Computed values

r2SCAN predicts that the (101) surface of La2MoO6 [I41/acd] (ending in O over half a plane of O, La and Mo, from the bulk band edges) has a valence band maximum below the vacuum level of 6.30 eV. r2SCAN gives the (201) orthorhombic ZnSr3O4 surface [Cmmm] (O termination above Sr3ZnO2, from the bulk band edges) an electron affinity (EA) of 1.93 eV. r2SCAN predicts that the (110) β-Mn-type Co2Mo3N surface (2 Co (out of Co2N) termination above 2 Co) has a vacuum work function of 4.36 eV. r2SCAN gives a dilute Te solute in NiB [Cmcm] (remark: it replaces B; with a chemical potential of 0.0 eV for the replaced atom) an E_sol relative to the pure solute element of 7.25 eV. r2SCAN with HSE06 band edges predicts that Ti on Ta's site in Sr2InTaO6 [P21/c] (remark: further charges may be stable) has an acceptor level (0/-1) above Ev of 1.18 eV, an acceptor level (0/-1) below Ec of 4.66 eV, a double acceptor level (-1/-2) above Ev of 5.48 eV and a double acceptor level (-1/-2) below Ec of 0.36 eV. r2SCAN with HSE06 band edges predicts that interstitial Er in ErCuS2 [Pnma] (in the growth that favours it most) has an E_form (EF at midgap) of 3.43 eV. r2SCAN gives the (101) surface plane of tetragonal GeS2 (germanium disulphide) [I-42d] (half a plane of S termination above S and Ge, from the bulk band edges) an electron affinity (EA) of 3.72 eV. r2SCAN with HSE06 band edges gives interstitial Si in Mg2SiO4 [Fd-3m] (remark: further charges may be stable) an unpaired-electron count n_unp at a net charge of +4 of 0.00, an unpaired-electron count n_unp at a net charge of +2 of 0.00, an unpaired-electron count n_unp at a net charge of +1 of 1 and an unpaired-electron count n_unp at a net charge of 0 of 0.00. HSE06 gives F on S's site in ZrS3 [Cmcm] (site 4c at 0 0.72 0.25) (remark: further charges may be stable) a transition level (+1/-1) above Ev of 1.64 eV and a transition level (+1/-1) below Ec of 0.19 eV. DD-RSH-CAM predicts that a hydrogen interstitial (H_i) in tetragonal HfMgN2 [I41/amd] has a donor level (+1/0) above Ev of 2.01 eV and a donor level (+1/0) below Ec of 0.00 eV. r2SCAN predicts that a dilute Mo impurity in orthorhombic Al3Ni2La [Cmcm] (remark: it replaces Ni) has a solution enthalpy at the solid solubility limit of 1.43 eV and a solute relaxation volume of 12.8 Å³ per solute atom. HSE06 gives B on C's site next to a vacancy of C in 4H-SiC [P63mc] (remark: shallow levels aren't counted) a highest stable charge state of 1 e and a minimum stable defect charge q of -1 e.